Simulation summary

With r2SCAN+rVV10, we obtain for ordered Bi2Se2.5S0.5 (C2/m) (remark: has imaginary modes) a most negative phonon frequency of -47 cm⁻¹, an upper limit of the phonon spectrum of 220 cm⁻¹ and a maximum longitudinal phonon frequency at the Gamma point of 215 cm⁻¹.

Calculations on MnZnSr2O2S2 (P3m1) with r²SCAN yield a phonon free energy F_ph(50 K) of 42 meV atom⁻¹, a phonon free energy F_ph(100 K) of 39 meV atom⁻¹, a phonon free energy F_ph(200 K) of 23 meV atom⁻¹, a phonon free energy F_ph(298 K) of -2 meV atom⁻¹, a phonon free energy F_ph(600 K) of -121 meV atom⁻¹ and a phonon free energy F_ph(1000 K) of -337 meV atom⁻¹.

Calculations on the Al 2p level in ordered Ga0.5Al0.5N (Pmc21) (reference: aluminium, in space group 225) with r²SCAN yield a BE relative to the VBM of 71.46 eV, a core-level shift of -1.24 eV, a ΔBE (initial-state contribution) of -3.01 eV and a final-state screening contribution to the chemical shift of 1.77 eV.

Calculations on Ni2GeO4 (nickel germanate) (Fd-3m) with r2SCAN+U yield a phonon free energy F_ph(50 K) of 72 meV atom⁻¹, a phonon free energy F_ph(100 K) of 71 meV atom⁻¹, a phonon free energy F_ph(200 K) of 64 meV atom⁻¹, a phonon free energy F_ph(298 K) of 51 meV atom⁻¹, a phonon free energy F_ph(600 K) of -26 meV atom⁻¹ and a phonon free energy F_ph(1000 K) of -182 meV atom⁻¹.

With r2SCAN+U, we obtain for AlFeY2O6 (P21/c) a one-dimensional r.m.s. amplitude of vibration of yttrium atoms at 298 K of 0.064 Å, a one-dimensional r.m.s. amplitude of vibration of iron atoms at 298 K of 0.060 Å, a one-dimensional r.m.s. amplitude of vibration of aluminum atoms at 298 K of 0.058 Å and a one-dimensional r.m.s. amplitude of vibration of oxygen atoms at 298 K of 0.070 Å.

With r²SCAN, we obtain for PdZnMgO4 (Imma) a minimum zinc–oxygen bond distance d_min of 1.91 Å, a minimum palladium–oxygen bond distance d_min of 2.01 Å and a minimum magnesium–oxygen bond distance d_min of 2.03 Å.

With HSE, we obtain for ScLaSrO4 (Cmc21) an ion-clamped dielectric constant of 3.95, a refractive index of 1.99, an optical anisotropy Δn of 0.037, a R (below E_g) of 0.109 and an α_e of 12.2 Å³ per formula unit.

With r2SCAN+rVV10, we obtain for Mo2WS6 (P3m1) a calculated minimum direct band gap of 1.59 eV and a calculated E_g^SOC of 1.07 eV.

Calculations on InZnLaS3 (Pnma) with r²SCAN yield an upper limit of the phonon spectrum of 337 cm⁻¹, a maximum longitudinal phonon frequency at the Gamma point of 335 cm⁻¹, an arithmetic mean of the phonon frequencies of 152 cm⁻¹, a Θ_D from the first moment of the phonon DOS of 291 K, a maximum phonon gap width Δω_max of 10 cm⁻¹ and a ZPE of 28.2 meV atom⁻¹.

Calculations on CoAg5F8 (I-4) with r2SCAN+U (remark: has imaginary modes) yield a most negative phonon frequency of -199 cm⁻¹, an upper limit of the phonon spectrum of 427 cm⁻¹ and a maximum longitudinal phonon frequency at the Gamma point of 406 cm⁻¹.

With r2SCAN+rVV10, we obtain for VO(PO4) (P4/n) a one-dimensional r.m.s. amplitude of vibration of vanadium atoms at 298 K of 0.073 Å, a one-dimensional r.m.s. amplitude of vibration of phosphorus atoms at 298 K of 0.073 Å and a one-dimensional r.m.s. amplitude of vibration of oxygen atoms at 298 K of 0.095 Å.

Calculations on FeLuBa2O6 (Fm-3m) with r2SCAN+U yield a one-dimensional r.m.s. amplitude of vibration of barium atoms at 0 K of 0.034 Å, a one-dimensional r.m.s. amplitude of vibration of lutetium atoms at 0 K of 0.028 Å, a one-dimensional r.m.s. amplitude of vibration of iron atoms at 0 K of 0.033 Å and a one-dimensional r.m.s. amplitude of vibration of oxygen atoms at 0 K of 0.058 Å.

With HSE06 with spin–orbit coupling, we obtain for conduction-band electrons in aluminate sodalite WAl6Sr4O16 (I-43m) a S (900 K, doping 1e+18 cm⁻³) of -561 μV K⁻¹, a S (900 K, doping 1e+19 cm⁻³) of -364 μV K⁻¹, a S (900 K, doping 1e+20 cm⁻³) of -178 μV K⁻¹ and a S (900 K, doping 1e+21 cm⁻³) of -33 μV K⁻¹.

Calculations on AgIrS2O8 (C2/m) with r²SCAN (remark: has imaginary modes) yield a most negative phonon frequency of -50 cm⁻¹ and an upper limit of the phonon spectrum of 1284 cm⁻¹.

With r²SCAN, we obtain for phase Egg (AlSiO4H) a one-dimensional r.m.s. amplitude of vibration of aluminum atoms at 298 K of 0.056 Å, a one-dimensional r.m.s. amplitude of vibration of hydrogen atoms at 298 K of 0.121 Å, a one-dimensional r.m.s. amplitude of vibration of silicon atoms at 298 K of 0.055 Å and a one-dimensional r.m.s. amplitude of vibration of oxygen atoms at 298 K of 0.061 Å.

Calculations on ordered SnSe0.5S1.5 (Pm) with HSE06 with spin–orbit coupling yield an intrinsic Seebeck coefficient along the direction of highest electrical conductivity at 900 K of -114 μV K⁻¹, an intrinsic Seebeck coefficient along the second most conductive axis at 900 K of -1026 μV K⁻¹ and a Seebeck coefficient α without doping (third most conductive axis, T = 900 K) of -362 μV K⁻¹.

Calculations on GaY3S6 (Cmc21) with r²SCAN yield a powder d_eff of 6.67 pm/V, a largest second-harmonic generation d coefficient for all-parallel polarisations of 9.89 pm/V and a Miller coefficient of 0.056 pm/V.

With r2SCAN with spin–orbit coupling, we obtain for Nb2O3 (niobium(III) oxide) (R-3) (remark: The undoped crystal's own electrons and holes change the coefficient by 10 μV/K or more up to 10¹⁸ per cm³ at 300 K, up to 10²⁰ at 600 K and up to 10²⁰ at 900 K, and the second set's often at heavier doping and lower temperature too. Those values hang on the gap, and on giving electrons and holes the same relaxation time. r2SCAN usually makes a gap too narrow. HSE06 gives these bands a gap of 0.49 eV) an intrinsic charge-carrier density (n_i, 300 K) of 1.8e+18 cm^-3, an intrinsic charge-carrier density (n_i, 600 K) of 4.5e+19 cm^-3 and an intrinsic charge-carrier density (n_i, 900 K) of 1.6e+20 cm^-3.

With r²SCAN, we obtain for marcasite-type OsAs2 (300 K) a frequency at 50% cumulative lattice thermal conductivity for 100 nm grains of 122 cm⁻¹ and a frequency at 90% cumulative lattice thermal conductivity for 100 nm grains of 219 cm⁻¹.

Calculations on conduction-band electrons in ordered Hf0.875Zr0.125O2 (I-4m2) with r2SCAN with spin–orbit coupling yield a S (900 K, doping 1e+18 cm⁻³) of -752 μV K⁻¹, a S (900 K, doping 1e+19 cm⁻³) of -553 μV K⁻¹, a S (900 K, doping 1e+20 cm⁻³) of -356 μV K⁻¹ and a S (900 K, doping 1e+21 cm⁻³) of -166 μV K⁻¹.

With r²SCAN, we obtain for Al3K4Si3O12Cl (P-43n) a wavenumber of the most intense infrared band of 999 cm⁻¹, an infrared intensity I_IR of the strongest IR-active phonon of 5401 km/mol, a sum of IR intensities of 13343 km/mol and a largest ω_LO among the polar modes of 1086 cm⁻¹.

With r²SCAN, we obtain for Pt3Ta2S8 (Pbam) a largest ω_LO among the polar modes of 401 cm⁻¹.

Calculations on Ba6Zn6ZrS14 (I4/mcm) with r2SCAN+rVV10 yield a cell volume per atom of 24.2 Å^3/atom.

With r²SCAN, we obtain for Al3Sr3Ge2SbO14 (P321) (300 K) a single-grain lattice thermal conductivity κ_l (a axis, 100 nm grain) of 1.8 W/m-K, a lattice thermal conductivity along the b axis within a single 100 nm grain of 1.8 W/m-K and a lattice thermal conductivity along the c axis within a single 100 nm grain of 2.4 W/m-K.